Computed values

PET-OMat-S+D3(BJ) (machine-learned potential) predicts that C_i^{0} in cubic carbon (space group Fd-3m, no. 227) (32-atom supercell, elemental reference states) has a formation energy of 10.0 eV.

PBEsol gives V_Sn^{0} (next to 6 Au) in hexagonal Sn2CuAu (space group P-6m2, no. 187) (32-atom supercell, elemental reference states) (remark: doubtful) a formation energy of 1.5 eV.

MACE-MPA-0 (machine-learned potential) predicts that V_Cu^{0} in trigonal CuAl2 (space group P-3m1, no. 164) (27-atom supercell, Cu-rich conditions) has a formation energy of 0.7 eV.

PBE+D3 predicts that V_Sb^{0} (site 2 of 3) in tetragonal CuAgLa2Sb4 (space group P-4m2, no. 115) (32-atom supercell, elemental reference states) (remark: doubtful: it includes the strain energy of another functional's geometry) has a formation energy of 1.4 eV.

r²SCAN predicts that V_Ta^{0} in cubic tantalum monoboride (space group Fm-3m, no. 225) (32-atom supercell, Ta-rich conditions) has a formation energy of 7.1 eV.

PBEsol predicts that Al_Pt^{0} in CaF2-type platinum dialuminide (24-atom supercell, Al-rich conditions) (remark: doubtful) has a formation energy of 0.2 eV.

PBE predicts that O_i^{0} in delta-molybdenum mononitride (space group P63mc, no. 186) (32-atom supercell, N-rich conditions) (remark: doubtful: it includes the strain energy of another functional's geometry) has a formation energy of 5.4 eV.

PBEsol gives V_Al^{0} in rhombohedral AlScN2 (space group R-3m, no. 166) (28-atom supercell, elemental reference states) a formation energy of 8.0 eV.

r²SCAN predicts that Cu_i^{0} in rhombohedral LaNaOSe (space group R3m, no. 160) (28-atom supercell, elemental reference states) has a formation energy of 2.4 eV.

MACE-MPA-0 (machine-learned potential) gives V_O^{0} (site 1 of 5) in orthorhombic lanthanum metaphosphate (space group C2221, no. 20) (26-atom supercell, elemental reference states) a formation energy of 4.4 eV.

MACE-MPA-0 (machine-learned potential) predicts that V_S^{0} (site 3 of 4) in hexagonal Mo3SnS8 (space group P-6m2, no. 187) (36-atom supercell, elemental reference states) (remark: doubtful: it includes the strain energy of another functional's geometry) has a formation energy of 2.6 eV.

MACE-MPA-0+D3(BJ) (machine-learned potential) predicts that Se_Mo^{0} (site 2 of 3) in orthorhombic Mo3WSe8 (space group Pmm2, no. 25) (24-atom supercell, elemental reference states) has a formation energy of 4.0 eV.

PBE+D3(BJ) predicts that Cu_i^{0} in trigonal PtSnSSe3 (space group P3m1, no. 156) (24-atom supercell, elemental reference states) has a formation energy of 0.7 eV.

PBE predicts that Mo_Nb^{0} in hexagonal MoNbB4 (space group P6/mmm, no. 191) (24-atom supercell, elemental reference states) (remark: doubtful: it includes the strain energy of another functional's geometry) has a formation energy of 1.3 eV.

MACE-MPA-0 (machine-learned potential) gives V_Se^{0} (site 3 of 3) in triclinic Mo2SSe3 (space group P-1, no. 2) (24-atom supercell, elemental reference states) (remark: doubtful: it includes the strain energy of another functional's geometry) a formation energy of 2.3 eV.

PBEsol+D3 gives V_Mg^{0} (site 3 of 3) in monoclinic ZnMg6O7 (space group C2/m, no. 12) (42-atom supercell, elemental reference states) (remark: doubtful: it includes the strain energy of another functional's geometry) a formation energy of 8.5 eV.

LDA gives V_La^{0} in rhombohedral Co2LaGe (space group R-3m, no. 166) (32-atom supercell, elemental reference states) a formation energy of 4.1 eV.

PET-OMat-S (machine-learned potential) predicts that B_i^{0} in hexagonal NbTa3Hf2N6 (space group P-6m2, no. 187) (48-atom supercell, elemental reference states) has a formation energy of 3.5 eV.

PBE predicts that V_O^{0} (site 2 of 3) in tetragonal Zr2Ba3O7 (space group I4/mmm, no. 139) (24-atom supercell, elemental reference states) has a formation energy of 6.3 eV.

PBE+D4 predicts that a neutral O interstitial in InGa3S4 (space group P3m1) (32-atom cell, from the pure elements) (remark: doubtful: it includes the strain energy of another functional's geometry) has a formation energy of -2.3 eV.

rev-vdW-DF2 gives V_S^{0} in trigonal MoWSTe3 (space group P3m1, no. 156) (24-atom supercell, elemental reference states) a formation energy of 4.0 eV.

PET-OMat-S (machine-learned potential) gives V_Si^{0} in trigonal zinc silicon nitride (space group P3m1, no. 156) (36-atom supercell, elemental reference states) a formation energy of 4.2 eV.

PBE+D3(BJ) gives V_O^{0} (next to 4 Zn) in trigonal Zn2MgO3 (space group P3m1, no. 156) (biaxially strained by +0.75% in the (0001) plane ({111} in cubic notation), cell of 24 atoms, elemental reference states) (remark: doubtful: it includes the strain energy of another functional's geometry) a formation energy of 4.3 eV.

PET-MAD-S 1.6 (machine-learned potential) gives V_Hf^{0} in orthorhombic PtHfSi (space group Pnma, no. 62) (24-atom supercell, elemental reference states) a formation energy of 3.5 eV.

r²SCAN predicts that V_Ga^{0} in gallium arsenide (32-atom supercell, Ga-rich conditions) (remark: doubtful) has a formation energy of 3.8 eV.

MACE-MPA-0 (machine-learned potential) gives V_Sn^{0} (site 1 of 3) in trigonal SnGe (space group P3m1, no. 156) (24-atom supercell, Ge-rich conditions) a formation energy of 1.4 eV.

PBE+D3(BJ) gives V_W^{0} in rhombohedral MoWS4 (space group R3m, no. 160) (24-atom supercell, elemental reference states) a formation energy of 6.4 eV.

SevenNet-0+D3(BJ) (machine-learned potential) predicts that Se_i^{0} in trigonal Hg3Cd3Se5Te (space group P3m1, no. 156) (36-atom supercell, elemental reference states) has a formation energy of 0.4 eV.

LAK predicts that H_i^{0} in rutile titanium dioxide (24-atom supercell, O-rich conditions) (remark: doubtful: it includes the strain energy of another functional's geometry) has a formation energy of 0.9 eV.

PBEsol gives V_Si^{0} in silicon (32-atom supercell, elemental reference states) a formation energy of 3.7 eV. As measured, Si (Fd-3m) has a vacancy formation energy of 3.6 eV (EPR).

PBEsol+D3(BJ) gives a neutral In-on-Ga antisite (site 2 of 2) in InGa4P5 (space group Imm2) (30-atom cell, from the pure elements) (remark: doubtful: it includes the strain energy of another functional's geometry) a formation energy of 0.3 eV.

PET-MAD-S 1.6 (machine-learned potential) predicts that V_Si^{0} (next to 5 Si and 5 W) in orthorhombic W2GeSi3 (space group Amm2, no. 38) (36-atom supercell, elemental reference states) has a formation energy of 1.8 eV.